Calculations on ordered In2S1.5Te1.5 (space group C2/m) (-1% biaxial strain in the (100) plane) with r²SCAN+rVV10 yield a volume per atom of 27.6 Å³ per atom.